Crystal, Symmetry, Case, Functional, Remark, E_f [eV atom⁻¹]
Ti8Mo4NiRh3, Pm-3m, -, r²SCAN, -, -0.49
molybdenum diarsenide, Cmc21, -, HSE, doubtful: it includes the strain energy of another functional's geometry, -0.30
La6RhTe2, P-62m, -, DFT-LDA, doubtful: it includes the strain energy of another functional's geometry, -0.89
Y8TeSeS8, P-1, -, BEEF-vdW, doubtful: it includes the strain energy of another functional's geometry, -2.00
Bi2InO4F, C2/m, -, r²SCAN, -, -1.66
Hf5TiTe6, P-62m, -, r²SCAN, -, -0.75
In2Ga2AlAs5, I-4m2, -, PET-OMAD-S (machine-learned potential), -, -0.28
KYSiS4, P21, -, GGA-PBEsol, -, -1.47
LaAu3, P63/mmc, -, HSE, -, -0.67
AgGeSeS2, C2/m, "2D sheet, 1-layer", PET-OMat-S (machine-learned potential), doubtful: it includes the strain energy of another functional's geometry, -0.15
MnFe5Ni6, P4/mmm, -, HSE, doubtful: it includes the strain energy of another functional's geometry, -0.09
ZrTi2Co2Si3, Cmcm, -, r²SCAN, -, -0.77
SrLa4Te5, I4/mmm, -, BEEF-vdW, doubtful: it includes the strain energy of another functional's geometry, -1.60
Rb2SrSn2S4, C2/m, -, PET-OMAD-S (machine-learned potential), -, -1.11
Au7Cu2, P-62m, -, BEEF-vdW, doubtful: it includes the strain energy of another functional's geometry, 0.04
HfZr5MnZn5, Imm2, -, r2SCAN+rVV10, doubtful: it includes the strain energy of another functional's geometry, -0.26
SrNiGa3, I4mm, -, GGA-PBEsol, -, -0.46
IrPdSi2, P21/m, -, GGA-PBEsol, -, -0.72
Sr5AgZn4, P4/mmm, -, PET-OMAD-S (machine-learned potential), -, -0.17
PdZn3, I4/mmm, -, r²SCAN, -, -0.37
Mg3Zn4Cd2Se9, Cm, -, DFT-LDA, doubtful: it includes the strain energy of another functional's geometry, -0.81
ZrPtZn, P-62m, -, GGA-PBEsol, -, -0.83
Hf3TiS2Se6, C2/m, "sheet, 1 layer", r2SCAN+D3(BJ), -, -1.48
PbSnSTe, Pmm2, -, SG4, -, -0.36